Calculated properties

| compound | symmetry | case | method | theoretical maximum gap around the Fermi energy [eV] | theoretical gap between the highest occupied and lowest unoccupied levels [eV] |
|---|---|---|---|---|---|
| Cs3RbHg2Sn2 | Pm | - | HSE | 0.723 | 0.723 |
| orthorhombic In₂Ga₂P₃As | Amm2, orthorhombic | - | HSE | 1.414 | 1.414 |
| orthorhombic Zr₃Ge₂SiN₈ | Imm2, orthorhombic | neutral v_{N} (next to 1 Ge and 3 Zr), 28-atom cell | HISS | 0.358 | 0.000 |
| hexagonal Na₃Ca₃AlSb₄ | P6₃mc, hexagonal | neutral Hᵢ, 44-atom cell | GGA-PBEsol | 0.463 | 0.000 |